Simulation summary

We ran PBEsol on the barium strontium vanadium oxide BaSrV2O6 (space group #187) (FM state) and found that its calculated energy band gap is 0.0 eV.